* Fr2SnCl4 (francium tin chloride) (space group #139): rMS-RPBEl calculated energy band gap 1.97 eV
* Pb3SnO (space group Pm-3m): LDA min. optical phonon freq. at Γ (imag. as negative) 34.50 cm^-1